Simulation summary

U2N2Se [P-3m1]
functional: MACE-MPA-0 (machine-learned potential)
volume: 17.5 Å³ per atom

cubic AgW₃ [Fm3̄m], in the FeW₃ lattice
functional: EAM (force field)
lowest optical phonon at the zone centre (negative if imaginary): 189.0 cm⁻¹

cubic Sr₂HfFeO₆ [Fm3̄m]
functional: r2SCAN
longitudinal speed of sound in a polycrystal: 6.189 km/s
transverse speed of sound in a polycrystal: 3.909 km/s
elastic Debye temperature: 558.3 K

orthorhombic Ba₆Zn₂CdIn₃ [Immm]
functional: r2SCAN+SOC
theoretical band gap: 0.00 eV

Pb3SnSe2Te2 [P4/mmm], -1.5% uniaxial strain along [110]
functional: GFN1-xTB (tight binding)
volume: 26.7 Å³ per atom

tetragonal Pt₂Si₃ [P4̄c2]
functional: r2SCAN
energy of formation: -0.16 eV per atom

tetragonal ZrNi₂SiGe [I4mm]
functional: r2SCAN
lattice constant a: 3.793 Å
lattice constant c: 29.40 Å
density: 7.285 g/cm³
mean distance to the nearest neighbour: 2.404 Å

tetragonal Pb₃SnHf₂O₉ [P4/mmm], under 1.5 GPa pressure
functional: HSE06
theoretical band gap: 3.63 eV